Simulation summary

| Formula | Space group | System | Method | Result |
|---|---|---|---|---|
| ordered In0.5Ga0.5Se0.5Te0.5 | P3m1 | -1.5% (0001) biaxial strain, out-of-plane dimension fixed | rVV10 | lowest Γ-point phonon frequency excluding acoustic modes (imaginary reported as negative) 17.13 cm⁻¹ |
| HgZn5S6 | C222 | - | PET-MAD-S 1.6 (machine-learned potential) | lowest Γ-point phonon frequency excluding acoustic modes (imaginary reported as negative) 42.02 cm⁻¹; directionally averaged lattice thermal conductivity κL at 300 K 3.178 W/(m K); mean κ_lat of the monoisotopic crystal at T = 300 K 3.265 W/(m K) |